Simulation summary

compound & symmetry & method & remark & ΔE$_{mix}$ vs. C2/c ZrBr$_2$I$_2$ and C2/c ZrCl$_2$I$_2$ [meV atom⁻¹] \\
\hline
Zr$_2$BrCl$_3$I$_4$ & P1 & DFT (LDA) & doubtful: it includes the strain energy of another functional's geometry & 0.650 \\